{"compound": "Ti4NiPd", "space_group": "Cmmm", "method": "LDA", "density of states N(E) averaged over approximately E_F ± 0.2 eV [states/eV per atom]": 0.710}
{"compound": "PtNiSi2", "space_group": "Pmn21, no. 31", "method": "optB86b-vdW", "density of states N(E) averaged over approximately E_F ± 0.2 eV [states/eV per atom]": 0.292}
{"compound": "BaLaAu2Zn2", "space_group": "P-3m1, no. 164", "method": "mBEEF", "density of states N(E) averaged over approximately E_F ± 0.2 eV [states/eV per atom]": 0.610}
{"compound": "Na2Ga2S3Se", "space_group": "R3m, no. 160", "method": "r2SCAN", "density of states N(E) averaged over approximately E_F ± 0.2 eV [states/eV per atom]": 0.682}
{"compound": "BaPdP", "space_group": "P-6m2, no. 187", "method": "HSE06", "density of states N(E) averaged over approximately E_F ± 0.2 eV [states/eV per atom]": 0.305, "average band velocity magnitude at E_F [10⁵ m/s]": 7.810}
{"compound": "Y2Ni2GeSi", "space_group": "P-6m2, no. 187", "method": "revTPSS", "density of states N(E) averaged over approximately E_F ± 0.2 eV [states/eV per atom]": 0.846}
{"compound": "Ba2HgCu", "space_group": "R3m, no. 160", "method": "TPSS", "density of states N(E) averaged over approximately E_F ± 0.2 eV [states/eV per atom]": 0.875, "average band velocity magnitude at E_F [10⁵ m/s]": 3.672}
{"compound": "RbCd5", "space_group": "P6/mmm, no. 191", "system": "on the lattice of RbAu5", "method": "rev-vdW-DF2", "density of states N(E) averaged over approximately E_F ± 0.2 eV [states/eV per atom]": 0.428}
{"compound": "Zr2AgCu", "space_group": "P4mm, no. 99", "method": "PBEsol", "density of states N(E) averaged over approximately E_F ± 0.2 eV [states/eV per atom]": 0.575, "average band velocity magnitude at E_F [10⁵ m/s]": 4.807, "shear modulus (VRH average) [GPa]": 52.00, "E_VRH [GPa]": 136.9, "C11 [GPa]": 169.7, "C12 [GPa]": 93.39}
{"compound": "Ta6AlSn", "space_group": "Pm-3, no. 200", "system": "on the lattice of Ta6AlGe", "method": "r2SCAN", "density of states N(E) averaged over approximately E_F ± 0.2 eV [states/eV per atom]": 1.213}
{"compound": "α-tungsten diphosphide", "system": "+1.5% uniaxial strain along [100]", "method": "vdW-DF-cx", "density of states N(E) averaged over approximately E_F ± 0.2 eV [states/eV per atom]": 0.299}
{"compound": "CaAuGe", "space_group": "P63/mmc, no. 194", "method": "GAM", "remark": "doubtful: it relaxed to a cell whose proportions differ from the given one's by over 8%", "density of states N(E) averaged over approximately E_F ± 0.2 eV [states/eV per atom]": 0.444}
{"compound": "Sc2In2S", "space_group": "R-3m, no. 166", "system": "-1.5% uniaxial strain along [11-20]", "method": "r2SCAN", "density of states N(E) averaged over approximately E_F ± 0.2 eV [states/eV per atom]": 0.609, "ΔE vs. the undeformed cell [meV atom⁻¹]": 1.312, "σ (uniaxial, tension positive) [GPa]": -1.214}
{"compound": "TiAl3-type VPt3", "system": "+1.5% uniaxial strain along [110], other dimensions held", "method": "SOGGA11", "density of states N(E) averaged over approximately E_F ± 0.2 eV [states/eV per atom]": 1.010, "average band velocity magnitude at E_F [10⁵ m/s]": 2.812, "maximum site-projected spin moment [μ_B]": 0.000, "ΔE vs. the undeformed cell [meV atom⁻¹]": 4.301, "σ (uniaxial, tension positive) [GPa]": 6.422, "experiment": "unstrained VPt3 (phase not stated): ordered moment 1 μB (for V, 1.7 K, atomically ordered)"}
{"compound": "diamond cubic elemental tin", "system": "+1% biaxial strain in the (110) plane", "method": "PBEsol", "density of states N(E) averaged over approximately E_F ± 0.2 eV [states/eV per atom]": 0.079, "ΔE vs. the undeformed cell [meV atom⁻¹]": 1.562, "average of the two in-plane principal stresses (tension taken as positive) [GPa]": 0.749}
{"compound": "PdRh2Zn", "space_group": "I-4m2, no. 119", "method": "LAK", "density of states N(E) averaged over approximately E_F ± 0.2 eV [states/eV per atom]": 0.962, "average band velocity magnitude at E_F [10⁵ m/s]": 2.330}
{"compound": "Zr2SbS", "space_group": "R3m, no. 160", "method": "HSE12s+SOC", "density of states N(E) averaged over approximately E_F ± 0.2 eV [states/eV per atom]": 0.495, "average band velocity magnitude at E_F [10⁵ m/s]": 5.457}
{"compound": "BaPt3", "space_group": "R-3m", "method": "HSEsol", "density of states N(E) averaged over approximately E_F ± 0.2 eV [states/eV per atom]": 0.383}
{"compound": "Au7Cu", "space_group": "Fmmm, no. 69", "method": "r2SCAN", "density of states N(E) averaged over approximately E_F ± 0.2 eV [states/eV per atom]": 0.266}
{"compound": "Ta2TiNi", "space_group": "P4mm, no. 99", "method": "HSE06", "density of states N(E) averaged over approximately E_F ± 0.2 eV [states/eV per atom]": 0.504, "average band velocity magnitude at E_F [10⁵ m/s]": 3.512}
{"compound": "ZnAgSb", "space_group": "P4/nmm, no. 129", "method": "r²SCAN-L", "density of states N(E) averaged over approximately E_F ± 0.2 eV [states/eV per atom]": 0.341}
{"compound": "TaNb2Mn3", "space_group": "P4/mmm, no. 123", "method": "LDA (VWN)", "density of states N(E) averaged over approximately E_F ± 0.2 eV [states/eV per atom]": 0.354}
{"compound": "BSi2Bi", "space_group": "I-42d, no. 122", "method": "LAK", "density of states N(E) averaged over approximately E_F ± 0.2 eV [states/eV per atom]": 0.089}
{"compound": "MgTiAuAg", "space_group": "F-43m, no. 216", "method": "r2SCAN", "density of states N(E) averaged over approximately E_F ± 0.2 eV [states/eV per atom]": 0.566, "average band velocity magnitude at E_F [10⁵ m/s]": 3.940, "direction-averaged Drude plasma frequency [eV]": 3.709, "ρ_0λ averaged over transport directions [10⁻¹⁶ Ω m²]": 15.43}
{"compound": "MgLaZn2Ga", "space_group": "I-4m2", "method": "LDA", "density of states N(E) averaged over approximately E_F ± 0.2 eV [states/eV per atom]": 0.536}
{"compound": "TaMo5", "space_group": "Cmmm, no. 65", "method": "HISS", "density of states N(E) averaged over approximately E_F ± 0.2 eV [states/eV per atom]": 0.364}
{"compound": "rock-salt indium monoarsenide", "space_group": "Fm-3m, no. 225", "system": "+2% biaxial strain in the (001) plane, other dimensions held", "method": "r²SCAN+SOC", "density of states N(E) averaged over approximately E_F ± 0.2 eV [states/eV per atom]": 0.568, "average band velocity magnitude at E_F [10⁵ m/s]": 7.475, "ΔE vs. the undeformed cell [meV atom⁻¹]": 9.884, "average of the two in-plane principal stresses (tension taken as positive) [GPa]": 3.213}
{"compound": "Ca2MoInN", "space_group": "P4/mmm, no. 123", "method": "optB86b-vdW", "density of states N(E) averaged over approximately E_F ± 0.2 eV [states/eV per atom]": 0.906, "spin polarisation near the Fermi level [%]": -41.88, "maximum site-projected spin moment [μ_B]": 0.755}
{"compound": "Ni5CuAl4", "space_group": "P4/mmm, no. 123", "method": "N12", "density of states N(E) averaged over approximately E_F ± 0.2 eV [states/eV per atom]": 0.437}
{"compound": "ZrWV4", "space_group": "F-43m", "method": "WC", "density of states N(E) averaged over approximately E_F ± 0.2 eV [states/eV per atom]": 1.503}
{"compound": "MgZr2Ti", "space_group": "P4/mmm, no. 123", "method": "HSE06", "density of states N(E) averaged over approximately E_F ± 0.2 eV [states/eV per atom]": 0.601}
{"compound": "W3Mo", "space_group": "Cmmm, no. 65", "method": "PBEsol", "density of states N(E) averaged over approximately E_F ± 0.2 eV [states/eV per atom]": 0.508, "average band velocity magnitude at E_F [10⁵ m/s]": 7.355}